Computed values

With rev-vdW-DF2//r2SCAN+rVV10, we obtain for the reaction F* + BF2* → BF3 (ligand's removal by a reducing agent's fragment; following BF3 → BF2* + F*; the grafted B is bonded to one Ir of the surface) on bare Ir(111) (1.02 nm² cell) (remark: not checked against measurements) an energy of reaction to the separated products of -0.73 eV, a reaction energy to the adsorbed products, before desorption of -0.91 eV and a product desorption energy of 0.18 eV. Calculations on tetragonal (P42/nmc) Hf0.5Zr0.5O2 with Gd on 6.25% of the cation sites and compensating vacancies on 1.56% of the O sites (clamped to the polar phase's (001) plane at +1% biaxial strain, in its own lowest orientation, one quasi-random Hf15Zr15Gd2O63 cell) with DFT-LDA (remark: not checked against measurements; the tetragonal cell is distorted, and is tetragonal only on average; 4f levels left out) yield a computed bandgap energy (counting any defect levels) of 4.04 eV. Calculations on the reaction C2H2(g) → C2H2* (addition to dangling bonds; one C atom bonds to each site) at the two atoms of one dimer (bare Ge and bare Ge) on Cl-terminated Si(001)-(2×1) except at the reaction site (in-plane supercell area 2.36 nm²) with r2SCAN+rVV10 (remark: this method missed its lab check on barriers) yield an activation energy from the adsorbed state of 0.21 eV, a transition state energy with respect to the isolated reactants of -0.55 eV and a reverse activation energy of 1.75 eV. Calculations on an In atom (bonded to 6 O at 2.14 to 2.37 Å) in In-Ga-Zn oxide (amorphous, 2:1:2 metal atomic ratio) (defect-free quenched configuration #4) with HSE06 on r2SCAN geometries (remark: such values missed their lab check, which had only other elements; a learned potential made the glass) yield a quadrupole coupling constant C_Q of ¹¹⁵In of 161 MHz.